{"formula": "NiAu2CuSn2", "sg": "Immm", "case": "+2.25% uniaxial strain along [001]", "xc": "DFT-PBEsol", "lowest ω_opt(Γ) (< 0 if imaginary) [cm⁻¹]": 51.84}
{"formula": "SrPb₄Se₅", "sg": "Immm, No. 71", "case": "same cell size and shape as SrSn₄Se₅", "xc": "hybrid DFT (HSE06)", "mean nearest-neighbour (NN) spacing [Å]": 3.034, "average nearest-neighbor distance at the 6-coordinate Pb site [Å]": 3.039}
{"formula": "MgPt₂Ga", "sg": "P4/mmm, No. 123", "xc": "DFT-PBEsol", "a-axis length [Å]": 4.040, "length of lattice vector c [Å]": 3.623, "ρ [g/cc]": 13.60, "mean nearest-neighbour (NN) spacing [Å]": 2.713}
{"formula": "Li₂TlAsI₆", "sg": "R3̄, No. 148", "xc": "optB88-vdW", "Debye temperature (elastic) [K]": 123.5}